Compound, Case, Functional, Remark, Result
perovskite (SrTiO₃)_8 containing 6 substitutional Ca at Sr positions, "one stress-free SQS supercell, P42mc symmetry, apc ≤ bpc ≤ cpc", GGA-PBEsol, not checked against measurements; the perovskite cell's tilts and polarity may come from its cation order, mean bond angle at the anions that join octahedra 156.8 degrees
perovskite modification of CaHfO₃, "Pnma, stress-free, axes apc ≤ bpc ≤ cpc", LDA, not checked against measurements, mean bond angle at the anions that join octahedra 144.9 degrees; largest deviation of a cell angle from 90° 2.0 degrees